Calculated properties

InAuO [P4/mmm, #123]
functional: PBE+D4
density of states within about 0.2 eV of the Fermi energy: 0.321 states/eV per atom
average Fermi velocity: 5.151 10⁵ m/s